Computed values

| Crystal | Symmetry | Theory | E_f [eV atom⁻¹] |
|---|---|---|---|
| orthorhombic LiSn₃Cl₇ | C222₁, No. 20 | r²SCAN+rVV10 | -1.32 |